Crystal  Space group  System  Method  Remark  Result
tetragonal AlFe7  I4/mmm  Zn in dilute solid solution  r²SCAN  it replaces Al  heat of solution at saturation 0.09 eV; change of volume -0.3 Å³ per solute atom
cubic WTi  Fd-3m  Ba in dilute solid solution  r²SCAN  it replaces W  heat of solution at saturation 4.87 eV; change of volume 11.9 Å³ per solute atom
tetragonal Nb5Te4  I4/m  Zr in dilute solid solution  r²SCAN  it replaces Nb  heat of solution at saturation 0.03 eV; change of volume 4.5 Å³ per solute atom
orthorhombic Sn3Co  Cmce  Ni in dilute solid solution  r²SCAN  it replaces Co  heat of solution at saturation 0.01 eV; change of volume -1.9 Å³ per solute atom; solute moment 0.1 μB
hexagonal PbAgTb  P63mc  Mg in dilute solid solution  r²SCAN  it replaces Tb  heat of solution at saturation 0.44 eV; change of volume -3.2 Å³ per solute atom
MAX-phase GaTi2C  -  P in dilute solid solution  r²SCAN  it replaces Ga  heat of solution at saturation 0.53 eV; change of volume -5.1 Å³ per solute atom
tetragonal V8N  P42/mnm  Cu in dilute solid solution  r²SCAN  it replaces V  heat of solution at saturation 0.62 eV; change of volume -1.6 Å³ per solute atom
D88 pentatitanium trisilicide  -  dilute silicon-site boron  r²SCAN  -  heat of solution at saturation 0.92 eV; change of volume -7.2 Å³ per solute atom